## rhombohedral Al₅P₃Sb₂ [R3m, No. 160], neutral aluminum-on-antimony antisite defect (site 2 of 2), 40-atom supercell, elemental reference states
WC results
remark: doubtful: it includes the strain energy of another functional's geometry
E_form: 1.6 eV

## tetragonal Ti₄CN₃ [P4/mmm, No. 123], neutral nitrogen-on-carbon antisite defect, 32-atom supercell, elemental reference states
LAK results
remark: doubtful: it includes the strain energy of another functional's geometry
E_form: -1.7 eV

## tetragonal YRu₂Si₂ [I4/mmm, No. 139], neutral ruthenium vacancy, 25-atom supercell, elemental reference states
PET-OMat-S (machine-learned potential) results
E_form: 2.4 eV

## tetragonal InGaSe₂ [P4/mmm, No. 123], neutral gallium-on-indium antisite defect, 32-atom supercell, elemental reference states
MACE-MPA-0 (machine-learned potential) results
E_form: 0.1 eV

## monoclinic Sb₆Se₂Te₇ [C2/m, No. 12], neutral antimony vacancy (site 2 of 2), 30-atom supercell, elemental reference states
PET-OMat-S+D3(BJ) (machine-learned potential) results
E_form: 1.3 eV

## orthorhombic GeSiO₄ [Cmmm, No. 65], neutral oxygen vacancy (next to 2 Ge and 1 Si), biaxially strained by -1.5% in the (001) plane (tetragonal {001}), cell of 24 atoms, relative to the elemental phases
MACE-MPA-0 (machine-learned potential) results
E_form: 5.5 eV

## hexagonal TaNb₂N₃ [P6̄m2, No. 187], neutral niobium vacancy, 24-atom supercell, elemental reference states
PBE results
E_form: 3.7 eV

## triclinic InGaAl₂Se₆ [P1, No. 1], neutral selenium vacancy (site 2 of 6), 30-atom supercell, elemental reference states
PBEsol results
remark: doubtful
E_form: 1.4 eV

## cubic La₄Sb₃ [I4̄3d, No. 220], neutral boron interstitial, supercell of 28 atoms, under lanthanum-rich conditions
PBEsol results
E_form: 1.5 eV

## rhombohedral InGa₆As₂Sb₅ [R3m, No. 160], neutral antimony-on-arsenic antisite defect (next to 1 Ga and 3 In), 42-atom supercell, elemental reference states
r2SCAN results
E_form: 0.5 eV

## Fe3Al [Fm-3m], neutral Fe vacancy (next to 8 Fe), 32-atom cell, Al-rich
r2SCAN+rVV10 results
E_form: 1.4 eV

## rhombohedral GaAlO₃ [R3c, No. 161], neutral aluminum-on-gallium antisite defect, 40-atom supercell, elemental reference states
PBEsol results
E_form: -2.9 eV

## cubic Ti [Fm3̄m, No. 225], neutral boron interstitial, 27-atom supercell, elemental reference states
PBEsol results
E_form: -0.5 eV

## Al₂SeS, neutral sulfur vacancy in a sheet, 36-atom supercell, elemental reference states
PBE+D3 results
remark: doubtful: it includes the strain energy of another functional's geometry
E_form: 3.7 eV

## Ge2SeTe [Cm], neutral Te-on-Se antisite (site 2 of 3), 36-atom cell, from the pure elements
PET-OMAD-S (machine-learned potential) results
E_form: 0.3 eV

## monoclinic Al₂Se₃ [Cc, No. 9], neutral aluminum vacancy (site 2 of 2), supercell of 30 atoms, under selenium-rich conditions
PBEsol results
E_form: 1.7 eV

## tetragonal RuCuAl₄ [P4/mmm, No. 123], neutral aluminum vacancy, 24-atom supercell, elemental reference states
r2SCAN results
E_form: 1.6 eV

## B1 ZnO, neutral oxygen vacancy, supercell of 32 atoms, under zinc-rich conditions
MACE-MPA-0 (machine-learned potential) results
E_form: 1.8 eV

## monoclinic Ga₂Al₃Sb₅ [Cm, No. 8], neutral antimony vacancy (site 2 of 5), 30-atom supercell, elemental reference states
WC results
remark: doubtful: it includes the strain energy of another functional's geometry
E_form: 3.4 eV

## orthorhombic Mo₂SBr₂ [Cmcm, No. 63], neutral interstitial sulfur, 30-atom supercell, elemental reference states
LDA results
remark: doubtful: it includes the strain energy of another functional's geometry
E_form: 0.7 eV

## hexagonal VSeS [P6̄m2, No. 187], neutral selenium vacancy (site 2 of 2), 36-atom supercell, elemental reference states
PBE+D3(BJ) results
E_form: 1.6 eV

## orthorhombic Ba₂TiSnO₆ [Amm2, No. 38], neutral tin-on-titanium antisite defect, 40-atom supercell, elemental reference states
MACE-MPA-0+D3(BJ) (machine-learned potential) results
E_form: 4.3 eV

## SnBiSbTe4 [R3m], neutral Bi-on-Sn antisite, 28-atom cell, from the pure elements
r2SCAN+rVV10 results
remark: doubtful: it includes the strain energy of another functional's geometry
E_form: 0.7 eV

## 4H-Ge [P63/mmc], neutral Ge vacancy (site 1 of 2), 32-atom cell, from the pure elements
PBE results
E_form: 2.1 eV

## rhombohedral AgHF₂ [R3̄m, No. 166], neutral fluorine vacancy, 52-atom supercell, elemental reference states
SevenNet-0 (machine-learned potential) results
E_form: 3.1 eV

## LiMgPdSn-type VFeCoSi, neutral cobalt-on-vanadium antisite defect, 32-atom supercell, elemental reference states
PBE results
E_form: 0.9 eV

## W3MoSe6Te2 [P-6m2], neutral W interstitial, 36-atom cell, from the pure elements
LDA results
remark: doubtful: it includes the strain energy of another functional's geometry
E_form: 2.8 eV

## hexagonal WMoSe₄ [P6̄m2, No. 187], neutral hydrogen interstitial, 24-atom supercell, elemental reference states
MACE-MPA-0+D3(BJ) (machine-learned potential) results
E_form: 0.5 eV

## W2MoGe2Si4 [Fmm2], neutral Ge vacancy, 27-atom cell, from the pure elements
r2SCAN+SOC results
remark: doubtful: it includes the strain energy of another functional's geometry
E_form: 1.6 eV

## In2GaN3 [P3m1], neutral Ga vacancy (site 2 of 2), 36-atom cell, from the pure elements
PBEsol results
E_form: 7.0 eV

## rhombohedral Pb₂SSe [R3̄m, No. 166], neutral lead vacancy, 28-atom supercell, elemental reference states
PET-OMAD-S (machine-learned potential) results
E_form: 1.8 eV

## cubic CdZnAl₄O₈ [F4̄3m, No. 216], neutral oxygen vacancy (next to 3 Al and 1 Cd), 28-atom supercell, elemental reference states
SevenNet-0 (machine-learned potential) results
E_form: 5.3 eV